Simulation summary

non-crystalline Al₂O₃ with 7.2 surface OH groups per square nanometer, reaction [C8H19O3P]* + Mo(CO)6 → [C8H19O3P]Mo(CO)5* + CO at a full inhibitor layer of octylphosphonic acid (bound by OctPO3H2 → OctPO3H2*; 4.5 per nm²), lateral cell area 1.11 nm², under 10 Pa of gas; transition-state theory on optB88-vdW//r2SCAN+rVV10 (remark: not checked against measurements; from a constrained structure, not a true saddle; one patch of a glass that a learned potential made; the final products' energy is unknown; the reference layer relaxed to a lower form; the slab has a lower form; with estimated vibrations); log10 of the net rate per site in s⁻¹, ignoring competing reactions (150 °C): -56.4; log10 of the net rate per site in s⁻¹, ignoring competing reactions (250 °C): -45.7; log10 of the net rate per site in s⁻¹, ignoring competing reactions (350 °C): -38.3
aminated m-HfO₂(001) with 3.8 bridging NH₂/nm² and 3.8 bridging OH/nm², reaction N-H* + HfCl4 → N-HfCl3* + HCl, lateral cell area 1.06 nm², under 10 Pa of gas; transition-state theory on optB88-vdW//r2SCAN+rVV10 (remark: r2SCAN+rVV10 missed its lab check on sticking probabilities; the slab has a lower form; with estimated vibrations); log10 of the net rate per site in s⁻¹, ignoring competing reactions (150 °C): -3.6; log10 of the net rate per site in s⁻¹, ignoring competing reactions (250 °C): -0.5; log10 of the net rate per site in s⁻¹, ignoring competing reactions (350 °C): 1.6; log10 of the net rate per site in s⁻¹, ignoring competing reactions (450 °C): 3.0
amorphous SiO2 with 4.1 OH per nm², reaction AlHMe2 → AlC2H6* + H* (AlHMe2 = hydridodimethylaluminium) at a full inhibitor layer of (dimethylamino)trimethylsilane (bound by SiMe3(NMe2) + H* → SiC3H9* + C2H7N; 2.8 per nm²), 1.45 nm² cell, gas at 10 Pa; transition-state theory on ωB97M-V//r2SCAN+rVV10 (remark: not checked against measurements; one patch of a glass that a learned potential made; the slab has a lower form; with estimated vibrations); log10 of the net rate per site in s⁻¹, ignoring competing reactions (150 °C): -1.4; log10 of the net rate per site in s⁻¹, ignoring competing reactions (250 °C): -1.6; log10 of the net rate per site in s⁻¹, ignoring competing reactions (350 °C): -1.7
amorphous MoO3 with 4.1 OH per nm² (a model of molybdenum's native oxide), reaction [C5H4N]H* + Ru(EtCp)2 → [C5H4N]Ru(EtCp)* + EtCpH (Ru(EtCp)2 = bis(ethylcyclopentadienyl)ruthenium) at a full inhibitor layer of pyridine (bound by pyridine → C5H4N* + H*; 2.0 per nm²), less one molecule per cell,, 1.46 nm² cell, gas at 10 Pa; transition-state theory on rev-vdW-DF2//r2SCAN+rVV10 (remark: not checked against measurements; a structure isn't fully relaxed; from a constrained structure, not a true saddle; one patch of a glass that a learned potential made; the separated products may be too high; with estimated vibrations); log10 of the net rate per site in s⁻¹, ignoring competing reactions (150 °C): -28.4; log10 of the net rate per site in s⁻¹, ignoring competing reactions (250 °C): -23.2; log10 of the net rate per site in s⁻¹, ignoring competing reactions (350 °C): -19.7
p(2×2) asymmetric-dimer structure of clean Ge(100), reaction Si3H8 → SiH(SiH3)2* + H*, lateral cell area 1.28 nm², under 10 Pa of gas; transition-state theory on r2SCAN+rVV10 (remark: this method missed its lab check on sticking probabilities; a lower path may exist); log10 of the net rate per site in s⁻¹, ignoring competing reactions (150 °C): 2.5; log10 of the net rate per site in s⁻¹, ignoring competing reactions (250 °C): 1.8; log10 of the net rate per site in s⁻¹, ignoring competing reactions (350 °C): 1.4; log10 of the net rate per site in s⁻¹, ignoring competing reactions (450 °C): 0.7
bare Ru(0001), reaction [C2H3O2]* + HfCp2Me2 → Me* + [C2H3O2]Hf(C5H5)2Me* (HfCp2Me2 = bis(cyclopentadienyl)dimethylhafnium) at a full inhibitor layer of acetic acid (bound by AcOH → C2H3O2* + ½ H2; 7.6 per nm²), 1.57 nm² cell, gas at 10 Pa; transition-state theory on optB88-vdW//r2SCAN+rVV10 (remark: not checked against measurements; from a constrained structure, not a true saddle; the final products' energy is unknown; with estimated vibrations); log10 of the net rate per site in s⁻¹, ignoring competing reactions (150 °C): -53.0; log10 of the net rate per site in s⁻¹, ignoring competing reactions (250 °C): -43.6; log10 of the net rate per site in s⁻¹, ignoring competing reactions (350 °C): -37.1
bare C54-phase TiSi₂(001), reaction MoO2Cl2 → MoOCl2* + O* at a full inhibitor layer of aniline (bound by aniline → C6H6N* + H*; 4.5 per nm²), lateral cell area 1.57 nm², under 10 Pa of gas; transition-state theory on rev-vdW-DF2//r2SCAN+rVV10 (remark: not checked against measurements; from a constrained structure, not a true saddle; the product can fall back, so it assumes a further step that takes 1 s; the slab has a lower form; the top may be a constrained point on the way into the layer; with estimated vibrations); log10 of the net rate per site in s⁻¹, ignoring competing reactions (250 °C): -12.4
clean Mo(110) surface, reaction MoCl5 → MoCl4* + Cl* at a full inhibitor layer of phenylphosphonic acid (bound by PhPO3H2 → PC6H6O3* + ½ H2; 2.0 per nm²), lateral cell area 1.54 nm², under 10 Pa of gas; transition-state theory on r2SCAN+rVV10 (remark: not checked against measurements; each molecule is taken to wait as the bound ion; from a constrained structure, not a true saddle; other bonds change too; the adsorbed precursor is ionized, so this holds only at about one per cell; the inhibitors move aside, over an unknown barrier; with estimated vibrations); log10 of the net rate per site in s⁻¹, ignoring competing reactions (250 °C): -0.8; log10 of the net rate per site in s⁻¹, ignoring competing reactions (400 °C): 2.1; log10 of the net rate per site in s⁻¹, ignoring competing reactions (550 °C): 3.3